Simulation summary

## 6H-SiC (space group P6₃mc), initial space group P63mc, form 2
DFT (r2SCAN) results
remark: doubtful: it includes the strain energy of another functional's geometry
energy relative to the P3m1 structure: -0.19 meV/atom